crystal & symmetry & case & functional & result \\
\hline
cubic PdAu$_3$Zn$_4$ & Im$\bar{3}$m & - & DFT (r2SCAN) & solar absorptance of a flat surface 19 %; −ε$_1$/ε$_2$ at 633 nm 3.24; reflectivity R(λ = 633 nm) 86 %; visible light transmittance of a film 10 nm thick 48 % \\
cubic K$_2$RhInH$_6$ & Fm$\bar{3}$m & - & DD-r2SCANH with spin-orbit coupling & E$_g$^dir − E$_g$ (DD-r2SCANH) 0.00 eV \\
monoclinic Cs$_2$Sn$_2$BrCl$_5$ & P2$_1$/c & gap: HSE06, wavelength: 589, thickness: 500 & r2SCAN+rVV10 with independent particles and HSE06's gap, at long wavelengths & independent-particle refractive index in the long-wavelength limit 1.93; zero-frequency birefringence at the independent-particle level 0.194 \\
trigonal Li$_2$CaO$_2$ & P$\bar{3}$m1 & - & DD-RSH-CAM & calculated bandgap 8.5 eV \\
rhombohedral PbZrO$_3$ & R3c & - & DFT (r2SCAN) & net magnetization 0.0 Bohr magnetons per atom \\
rhombohedral Sr$_2$NBr & R$\bar{3}$m & - & r2SCAN with independent particles and HSE06's gap & electronic contribution to the relative permittivity at the independent-particle level 4.40; constringence 11.4; difference in optical absorption threshold between polarizations 0.00 eV; maximum theoretical power conversion efficiency (PCE) of a solar absorber layer 500 nm thick 4.9 %; abs. coeff. (589 nm) 0.00 per μm \\
tetragonal TaPt & P4/mmm & - & DFT-PBEsol & smallest principal value of the phonon-limited resistivity tensor at room temperature 10.02 μΩ-cm; resistivity anisotropy ρ$_{max}$/ρ$_{min}$ 1.02; Ziman resistivity ρ$_e$-ph at T = 77 K 1.68 μΩ-cm; phonon-limited (1/ρ)(dρ/dT) at room temperature 0.36 % per K; electron momentum relaxation time at room temperature (Drude model) 11.2 fs; ħω_p (PBEsol) 6.58 eV \\
tetragonal CaMg$_2$Si$_2$ & P4/mmm & - & phonons alone in PBEsol, at 300 K & 300 K mean free path of conduction electrons 15.7 nm \\